Computed values

At the PBEsol level, IrPu2 (P31m) shows a density of states within about 0.4 eV of the Fermi energy of 3.250 states/eV per atom, a spin polarisation of the electronic states near the Fermi level of 80.97 % and a largest single-site spin moment (m_max) of 5.077 μB. According to HSE06, Ag4AlGaY6 (C2/m) has a density of states within about 0.4 eV of the Fermi energy of 0.592 states/eV per atom and an energy of mixing ΔE_mix (reference states: Y3Ag2Al and Y3Ag2Ga, both in space group P-3m1) of -0.078 meV per atom. According to AM05, neutral Ge_Al in Al3Ge2NiY3 (P31m) (27-atom cell) has a density of states within about 0.4 eV of the Fermi energy of 0.437 states/eV per atom. At the GAM level, Hf3ZrC2N2 (R3m) shows a density of states within about 0.4 eV of the Fermi energy of 0.233 states/eV per atom. According to EV93, neutral V_Sr (next to 12 Pd, 3 Sr and 1 Y) in Pd8Sr3Y (Cm) (36-atom cell) has a density of states within about 0.4 eV of the Fermi energy of 0.491 states/eV per atom. At the vdW-DF-cx level, neutral V_Al (site 1 of 5) in Al7CuY2 (P4mm) (30-atom cell) shows a density of states within about 0.4 eV of the Fermi energy of 0.339 states/eV per atom. At the PBEsol level, a neutral Pd-on-Mo antisite in MoPd5 (Cmmm) (36-atom cell) shows a density of states within about 0.4 eV of the Fermi energy of 0.954 states/eV per atom. According to r2SCAN+D3(BJ), BaCuO2 (P3121) has a density of states within about 0.4 eV of the Fermi energy of 0.514 states/eV per atom. According to PBEsol, neutral V_Pd in Ge2Hf3Pd4Si2 (C2/m) (33-atom cell) has a density of states within about 0.4 eV of the Fermi energy of 0.346 states/eV per atom. According to optB88-vdW, Au_Pt in CaLaPt4 (F-43m) (1 in 16) has a density of states within about 0.4 eV of the Fermi energy of 0.556 states/eV per atom. According to r2SCAN+SOC, Rh_Ir in InIr4Se8 (I-4m2) (1 in 8) has a density of states within about 0.4 eV of the Fermi energy of 0.417 states/eV per atom. According to r2SCAN, Au5Sn (R32) has a density of states within about 0.4 eV of the Fermi energy of 0.270 states/eV per atom. According to HSE06, WMo8 (I4/mmm) has a density of states within about 0.4 eV of the Fermi energy of 0.469 states/eV per atom. According to LDA, neutral V_Hf in HfN2Ti (I4_1/amd) (32-atom cell) has a density of states within about 0.4 eV of the Fermi energy of 0.374 states/eV per atom. According to HSE06, Si_Sb in Sb2VZr6 (P31m) (1 in 6) has a density of states within about 0.4 eV of the Fermi energy of 0.620 states/eV per atom. At the PBEsol level, a neutral Sr vacancy (11-fold site) in Sr6ZnBi2 (P31m) (27-atom cell) (remark: doubtful: the average over energy may be far from the value at the Fermi level itself, and can even change the other way) shows a density of states within about 0.4 eV of the Fermi energy of 0.515 states/eV per atom. According to GFN1-xTB (tight binding), As_Ge in GeSi7 (R-3m) (under +0.8% of biaxial strain in the (0001) plane ({111} on the underlying cubic axes), 14.3% As) has a density of states within about 0.4 eV of the Fermi energy of 0.688 states/eV per atom. According to BLYP, Lu4Co2Sn5 (C2/m) has a density of states within about 0.4 eV of the Fermi energy of 0.612 states/eV per atom. According to rev-vdW-DF2, a neutral O interstitial in Hf4SnC2Bi (P-6m2) (32-atom cell) has a density of states within about 0.4 eV of the Fermi energy of 0.374 states/eV per atom. According to r2SCAN+SOC, neutral Ge_Te (site 2 of 2) in GaGe3Te4Y8 (R-3m) (32-atom cell) has a density of states within about 0.4 eV of the Fermi energy of 0.478 states/eV per atom. According to HSE06+D3(BJ), MoS10Ta2W2 (Cm) has a density of states within about 0.4 eV of the Fermi energy of 0.163 states/eV per atom. At the PBEsol level, AgBiF5 (C2/c) shows a density of states within about 0.4 eV of the Fermi energy of 0.249 states/eV per atom. At the r2SCAN level, Al substituting for Ni in MgNiSi (P4/nmm) (1 in 8) shows a density of states within about 0.4 eV of the Fermi energy of 0.448 states/eV per atom. According to r2SCAN+D3(BJ)-ATM, tetragonal AsCu3S4 has a density of states within about 0.4 eV of the Fermi energy of 0.165 states/eV per atom. At the LDA level, AgIn4 (I4/mmm) (remark: doubtful) shows a density of states within about 0.4 eV of the Fermi energy of 0.404 states/eV per atom. According to r2SCAN, Ag11Bi4MgSe16 (I-4m2) has a density of states within about 0.4 eV of the Fermi energy of 0.528 states/eV per atom. According to HSE06, Ag substituting for Pd in PbPdO2 (Imma) (1 in 8) has a density of states within about 0.4 eV of the Fermi energy of 0.165 states/eV per atom. According to PBEsol, Se_S in AgS4Zr2 (Fd-3m) (1 in 32) has a density of states within about 0.4 eV of the Fermi energy of 0.393 states/eV per atom. At the PBEsol level, CrRh2Sn (I4/mmm) shows a density of states within about 0.4 eV of the Fermi energy of 0.567 states/eV per atom and a largest single-site spin moment (m_max) of 2.701 μB. According to LDA, neutral V_S (next to 3 Mo) in MoS2Te2Zr (P3m1) (24-atom cell) has a density of states within about 0.4 eV of the Fermi energy of 0.599 states/eV per atom. At the LDA level, Cr substituting for Mo (next to 2 Mo and 6 V) in V3Mo4 (R-3) (1 in 16) shows a density of states within about 0.4 eV of the Fermi energy of 0.757 states/eV per atom. According to BEEF-vdW, neutral V_Sr in BPd6SiSr2 (C2/m) (30-atom cell) has a density of states within about 0.4 eV of the Fermi energy of 0.401 states/eV per atom.